Te-for-Hf substitution at the (010)-plane 180° ferroelectric domain wall in o-phase (Pca2_1) Hf0.5Zr0.5O2, tetragonal mode flipped at the wall with zero polar-layer shift (local Pbca stacking), (001)-layered cations, defect charge 0, located at (0, 0, 0) of the nonpolar prototype cell, areal defect density 1/(53 Å²)
functional: HSE06 on r²SCAN+rVV10 geometries
remark: not checked against measurements
binding energy to the wall (positive if they attract): 0.036 eV
size of its energy difference between the two domains: 0.001 eV

appearance of Mn⁺ from gas-phase MnO under electron impact (co-products: O + 2 e⁻)
functional: CCSD(T)//ωB97X-D3(BJ)
remark: not checked against measurements; a large triples correction
thermochemical threshold energy at 0 K: 11.10 eV

O vacancy occupied by a single H atom in amorphous In-Ga-Zn-O (In:Ga:Zn = 1:4:1), -1 charge state, H–In and H–Zn bond lengths 1.84 and 1.92 Å, shortest H···O distance 2.73 Å
functional: r²SCAN
remark: a learned potential made the glass; this method's wavenumbers just missed their lab check
highest harmonic wavenumber of H: 1379 cm-1
Bader charge of H: -0.46 e

amorphous indium gallium zinc oxide with an atomic ratio of In:Ga:Zn = 2:1:1, O atom (bonded to 1 In, 1 Ga and 1 Zn at 1.84 to 2.14 Å), melt-quench model no. 3, without defects
functional: r²SCAN
remark: such values missed their lab check; a learned potential made the glass
quadrupole coupling C_Q of ¹⁷O: -3.48 MHz
field-gradient asymmetry η: 0.77

clean Ge(001)-(2×1) surface, reaction SiH3CH3(g) → SiH2CH3* + H* (dissociative adsorption) at neighbouring atoms of two dimers in one row (bare Ge and bare Ge), surface cell area 2.56 nm²
functional: HSE06-D3(BJ)//r²SCAN+rVV10
remark: r2SCAN+rVV10 missed its lab check on barriers
activation barrier (from the adsorbed state): 0.73 eV
transition-state energy (relative to the separated reactants): 0.14 eV
reverse barrier: 1.64 eV
overall barrier (largest rise from any state to a later one): 0.73 eV

amorphous indium gallium zinc oxide with an atomic ratio of In:Ga:Zn = 2:2:1, Zn atom (bonded to 4 O; 3.35 Å from the defect) at interstitial H (charge +1; as a hydroxyl; nearest metals Zn at 2.5 Å, Zn at 2.6 Å, Ga at 2.7 Å, In at 2.7 Å and In at 2.9 Å)
functional: HSE06 on r²SCAN geometries
remark: such values missed their lab check; a learned potential made the glass
quadrupole coupling C_Q of ⁶⁷Zn: -20.2 MHz

tetragonal SrTiO3 in I4/mcm, No. 140, W atom occupying a Ti lattice site, q = +2
functional: r²SCAN
remark: such values missed their lab check, which had only other elements
initial-state Sr 3d binding-energy shift from the perfect crystal (mean over 6 atoms 3.4 Å from the defect's centre): 0.03 eV
initial-state Sr 3d binding-energy shift from the perfect crystal (mean over 2 atoms 3.5 Å from the defect's centre): 0.03 eV
initial-state Ti 2p binding-energy shift from the perfect crystal (one atom 4.0 Å from the defect's centre): 0.03 eV
initial-state Ti 2p binding-energy shift from the perfect crystal (one atom 5.5 Å from the defect's centre): 0.04 eV

gas-phase ion-pair formation e⁻ + VO(OMe) → V(OMe)⁺ + O⁻ + e⁻
functional: CCSD(T)//ωB97X-D3(BJ)
remark: not checked against measurements; some of this molecule's thresholds have a large triples correction
thermochemical threshold energy at 0 K: 11.68 eV